DFT results

compound & case & method & remark & result \\
\hline
WO2I2 surface species on an WSi2(112) slab (tetragonal, Si-terminated) & - & optB88-vdW//rev-vdW-DF2 & the same calculation in rev-vdW-DF2 missed its lab check; the surface itself rearranges; some starts fell apart, so it may be short-lived & surface binding energy of the adsorbate, E_b (negative if bound) -3.21 eV; energy of formation from W(s), HI(g), H2O(g) and H2(g) -4.33 eV \\
SiH4 adsorbate on a bare m-HfO2(001) slab & molecularly adsorbed at 0.95 per nm² & rev-vdW-DF2//r²SCAN+rVV10 & not checked against measurements; the surface is metastable, as it has a lower form; at best metastable, as a reacted form is lower in r2SCAN+rVV10; a bond of the surface opens & adsorption energy, negative when adsorption is favourable -1.21 eV \\
HfCl4/GaP(110) adsorption system with a bare substrate & molecularly adsorbed at 0.80 per nm² & ωB97M-V//r²SCAN+rVV10 & the same calculation in r2SCAN+rVV10 missed its lab check & adsorption energy, negative when adsorption is favourable -1.55 eV \\
AlCl3 adsorbate on a bare α-MoO3(010) slab & molecularly adsorbed at 0.77 per nm² & ωB97M-V//r²SCAN+rVV10 & not checked against measurements; counts from the monomer, though the vapour can be largely dimers & adsorption energy, negative when adsorption is favourable -1.02 eV \\
Ta(NtBu)(NEt2)3 adsorbed on bare anatase TiO2(101) & molecularly adsorbed at 0.52 per nm² & rev-vdW-DF2//r²SCAN+rVV10 & not checked against measurements & adsorption energy, negative when adsorption is favourable -1.24 eV \\
Cl atom adsorbed on Rh(111) at a N precoverage of 6.0 nm⁻² & supercell area of 1.01 nm² & RPBE//rev-vdW-DF2 & the same calculation in rev-vdW-DF2 missed its lab check on clean surfaces; the layer has a lower arrangement that the search missed & surface binding energy of the adsorbate, E_b (negative if bound) -2.46 eV; shift in adsorption energy vs. the clean surface (positive if weaker) 0.49 eV \\
RuOF adsorbed on Ru(0001) precovered with 23.6 B per nm² & 1.02 nm² cell & rev-vdW-DF2 & this method missed its lab check on clean surfaces; a pose with a barely broken bond is lower; an adsorbed state may be short-lived; the layer has a lower arrangement that the search missed; the search may have missed a lower arrangement of the layer & surface binding energy of the adsorbate, E_b (negative if bound) -6.67 eV; shift in adsorption energy vs. the clean surface (positive if weaker) -1.70 eV \\
atomic H adsorbed on InP(100)-(2×2), ending in P dimers with one H each & coverage of 0.72 × 10¹⁴ cm⁻² & RPBE-D3//r²SCAN+rVV10 & not checked against measurements; a self-trapped state could be lower; the gap nearly closes, so it's sensitive to the cell and method & adsorption energy, negative when adsorption is favourable -1.66 eV; adsorption energy referenced to half a gas-phase H2 molecule 0.63 eV \\